| compound | case | functional | net atomic charge of strontium in the Hirshfeld scheme [e] | Hirshfeld charge on each Cl atom [e] |
|---|---|---|---|---|
| gaseous SrCl2 | name: strontium dichloride | ωB97X-D3(BJ) | 0.95 | -0.47 |